Calculated properties

H/Si(111) (initially one H atop each surface Si) with 5.2 × 10¹⁴ cm⁻² of the H replaced by F, recoil ejection of SiF from the surface, kick along the outward normal to the group SiF as a whole, which has 3 Si-Si bonds to the surface and whose Si lies 1.62 Å below the highest atom, 1.15 nm² cell at 0 K
functional: PBEsol on r2SCAN geometries
remark: the same calculation in r2SCAN missed its lab check on differences between elements' cohesive energies
energy to remove a neutral SiF fragment to infinity without any relaxation: 5.99 eV